Compound	Space group	System	Method	Total magnetic moment change ΔM upon vacancy formation [μ_B]
O3TiV	R-3, #148	neutral O vacancy (Vac_{O})	r²SCAN	0.00